Simulation summary

| Crystal | Case | Theory | Remark | Result |
|---|---|---|---|---|
| MeSO3H adsorbed on amorphous SiO2 with 4.1 F per nm² | molecular adsorbate, areal density 0.69 nm⁻² | r2SCAN+rVV10 | not checked against measurements; one small patch, and a learned potential made the glass; the surface is metastable, as it has a lower form | ΔE_ads (negative means binding) -0.69 eV |
| Si-terminated MoSi2(10-11) slab (hexagonal bulk structure) with SiBr2Cl2 adsorbed | - | optB88-vdW//rev-vdW-DF2 | the same calculation in rev-vdW-DF2 missed its lab check | binding energy to the surface (negative if bound) -0.62 eV; formation energy relative to HCl(g), SiH4(g), HBr(g) and H2(g) -3.78 eV |
| SOCl2 adsorbed on bare Si(100), with buckled dimers (p(2×2)) | coverage 0.85 per nm², intact | HSE06-D3//r2SCAN+rVV10 | the same calculation in r2SCAN+rVV10 missed its lab check; at best metastable, as a reacted form is lower in r2SCAN+rVV10; a bond of the surface opens | ΔE_ads (negative means binding) -2.59 eV |
| GaMe3 adsorbed on hydroxylated hexagonal La2O3(0001), with 10.0 OH per nm² | coverage 0.83 per nm², intact | r2SCAN+rVV10 | not checked against measurements; one of several forms of this termination; the surface is metastable, as it has a lower form; a bond of the surface opens | ΔE_ads (negative means binding) -1.66 eV |